Calculated properties

WSiGe in Cmmm, (010) surface, 11.9 Å film by DFT (LDA) → density of electronic states g(E) within roughly 0.2 eV on either side of the Fermi level 0.449 states/eV per atom